Simulation summary

direct CO dissociation (CO* → C* + O*) on O-covered Mo(110) with 10.7 O adatoms per nm² before reaction, 1.12 nm² surface supercell | harmonic transition-state theory on rev-vdW-DF2 (remark: this method missed its lab check on clean surfaces' barriers; the layer has a lower arrangement that the search missed; the layer rearranges into a higher form than its reference, and a lower one may exist; any barrier to entering the layer is left out) | common logarithm of the reaction probability per surface collision from the gas phase at 300 °C, layer blocking not included 0.0
the reaction AlH2(Me-amd)* → AlH2* + Me-amd* on Rh(111), Me-amd: N,N'-dimethylacetamidinate | harmonic transition-state theory on RPBE//rev-vdW-DF2 | log10 of the reactive uptake coefficient per gas-surface collision at T = 300 °C 0.0
the reaction N2H4* → NH2NH* + H* on Ir(111) precovered with 7.8 F per nm², 1.03 nm² cell | harmonic transition-state theory on rev-vdW-DF2 (remark: this method missed its lab check on clean surfaces' barriers; the barrier may be too high, as the path starts above the reactants' lowest state; any barrier to entering the layer is left out) | common logarithm of the reaction probability per surface collision from the gas phase at 300 °C, layer blocking not included 0.0
the reaction N2H4* → NH2NH* + H* on Ru(0001) precovered with 1.9 (EtCp) per nm², 1.59 nm² cell | harmonic transition-state theory on RPBE//rev-vdW-DF2 (remark: any barrier to entering the layer is left out) | common logarithm of the reaction probability per surface collision from the gas phase at 300 °C, layer blocking not included -12.6